DFT results

Crystal	Symmetry	Method	Remark	Result
hexagonal K3HoSi2O7	P6_3/mcm	HSE	4f levels left out	calculated energy band gap 5.35 eV
trigonal strontium manganese iridium oxide SrMnIrO6	P312	r2SCAN+U	-	stiffness matrix element C11 223 GPa; stiffness matrix element C12 106 GPa; stiffness matrix element C13 66.6 GPa; stiffness matrix element C33 118 GPa; stiffness matrix element C44 43.3 GPa; stiffness matrix element C15 -16.5 GPa
spinel MgRh2O4	-	r2SCAN shifted to the HSE06 gap	-	photon energy hν at the 10 per micron onset of direct absorption 3.51 eV; direct-transition absorption coefficient α(589 nm) 0.00 per μm; maximum theoretical PV efficiency for a 0.5-micrometer-thick absorber (direct absorption only) 2.4 %
rhombohedral Ca2Ni6GeC	R-3m	r²SCAN	-	volume-normalised absorption cross-section of a small spherical particle in water over 400–700 nm 25 μm²/μm³; volume-normalised absorption cross-section of a small spherical particle in water over 700–1350 nm 5.9 μm²/μm³
cubic intermetallic Ca3LaBi3	P2_13	r2SCAN+rVV10	-	per-atom electron population of the occupied La(5d) states 2.1; per-atom electron population of the occupied La(4f) states 0.2; occupied La 4f band centre relative to the VBM -1.15 eV; per-atom electron population of the occupied Bi(6s) states 1.7; occupied Bi 6s band centre relative to the VBM -10.32 eV; per-atom electron population of the occupied Bi(6p) states 4.5
tetragonal Ba3Tm2O5Cl2	I4/mmm	r²SCAN	-	per-atom electron population of the occupied Ba(5p) states 5.9; occupied Ba 5p band centre relative to the VBM -11.11 eV; per-atom electron population of the occupied Tm(5d) states 1.4; occupied Tm 5d band centre relative to the VBM -1.93 eV; per-atom electron population of the occupied O(2p) states 5.1; occupied O 2p band centre relative to the VBM -1.23 eV
Ca2Ru3Ir2B4	Fmmm	r²SCAN	-	mean Ca Bader volume 12.7 Å3; mean Ru Bader volume 17.7 Å3; mean Ir Bader volume 18.6 Å3; mean B Bader volume 9.0 Å3
trigonal rubidium magnesium scandium chloride RbMgScCl6	P-31c	HSE	-	calculated lowest direct bandgap 5.80 eV; calculated band gap in the presence of spin-orbit coupling 5.77 eV